{"formula": "Zn7S3Se4", "sg": "Imm2", "xc": "r2SCAN", "mean electron effective mass [electron masses]": 0.15}
{"formula": "MoSi7C8", "sg": "I-4m2", "case": "Ge substituting for Si (site 1 of 2), 1 in 14", "xc": "r2SCAN", "substitution energy [eV]": 1.29}
{"formula": "Nb3Te4", "sg": "P6_3/m, no. 176", "case": "Au-for-Nb substitution (AuNb), 16.7% Au substitution", "xc": "HSE06", "density of states within about 0.4 eV of the Fermi level [states/eV per atom]": 0.312}
{"formula": "MoTa3(001)", "sg": "P2_1/m, no. 11", "case": "thickness t = 11.0 Å", "xc": "rev-vdW-DF2", "work function [eV]": 4.25}
{"formula": "Ag7Au2(10-10)", "sg": "P-62m, no. 189", "case": "thickness t = 6.9 Å", "xc": "r2SCAN+SOC", "remark": "doubtful", "work function [eV]": 4.68}
{"formula": "Al2TeSe4", "sg": "I4/m, no. 87", "case": "P-for-Se substitution (PSe), substituted fraction x = 1/16", "xc": "PBEsol", "calculated widest gap near the Fermi level [eV]": 1.397, "calculated gap between filled and empty levels [eV]": 0.000}
{"formula": "Pt2Mg", "sg": "I4_1/amd, no. 141", "case": "neutral Pt vacancy (VPt) (next to 6 Mg and 6 Pt), supercell of 24 atoms, under magnesium-rich conditions", "xc": "HSE06", "remark": "doubtful: it includes the strain energy of another functional's geometry", "formation energy [eV]": 1.12}
{"formula": "Ir2Mg2Si", "sg": "P4/mbm, no. 127", "case": "neutral Mg vacancy (VMg), 40-atom supercell", "xc": "PBEsol", "density of states within about 0.4 eV of the Fermi level [states/eV per atom]": 0.355}
{"formula": "Ag5Pt7", "sg": "C2/m, no. 12", "xc": "PBEsol", "elastic Debye temperature [K]": 268.3}
{"formula": "Sc2ZnAl", "sg": "P4/mmm", "case": "Y substituting for Sc, 25% Y", "xc": "r2SCAN", "density of states within about 0.4 eV of the Fermi level [states/eV per atom]": 0.557}
{"formula": "Al2Ga3As5(100)", "sg": "I-4m2, no. 119", "case": "thickness t = 4.0 Å", "xc": "HSE06", "surface energy [J/m²]": 0.58}
{"formula": "NiRh2Ta(100)", "sg": "I4/mmm, no. 139", "case": "thickness t = 7.7 Å", "xc": "LDA (VWN)", "remark": "doubtful: it includes the strain energy of another functional's geometry", "surface energy [J/m²]": 2.91}
{"formula": "Pd3Ti(100)", "sg": "I4/mmm, no. 139", "case": "thickness t = 3.9 Å", "xc": "LDA", "work function [eV]": 4.88}
{"formula": "TiAl2SrO6(100)", "sg": "C2/c, no. 15", "case": "thickness t = 7.8 Å", "xc": "TM", "remark": "doubtful: it includes the strain energy of another functional's geometry", "surface energy [J/m²]": 0.63}
{"formula": "MoIrRh3Ni3", "sg": "P-4m2", "xc": "r2SCAN+rVV10", "volume [Å³ per atom]": 12.7}
{"formula": "Cu3ScY2", "sg": "P4/mmm, no. 123", "xc": "SOGGA", "density of states within about 0.2 eV of the Fermi level [states/eV per atom]": 0.625}